First-principles data

With DFT (PBE), we obtain for a 2D form of Nb2S3Se (on the lattice of Mo2S3Se) (remark: doubtful) a WF of 5.9 eV. Calculations on AlAgCaLi (space group F-43m, no. 216) (at 5 GPa) with DFT (PBEsol) yield a lowest ω_opt(Γ) (< 0 if imaginary) of 139.1 1/cm. With revPBE, we obtain for a 2D form of ZnCl2 a calculated minimum direct band gap of 4.609 eV. Calculations on ZnMg2CdS3Se (space group Cm, no. 8) (-1.2% biaxial strain in the (001) plane) with SevenNet-0+D3(BJ) (machine-learned potential) yield a ΔE vs. the undeformed cell of 1.088 meV/atom and a ⟨σ_∥⟩ (tension positive) of -0.638 GPa.